Computed values

AgCu2Sn (space group F-43m) was studied in PBE, where its density of states within about 0.2 eV of the Fermi level equals 0.222 states/eV per atom and its mean Fermi velocity equals 11.98 10⁵ m/s.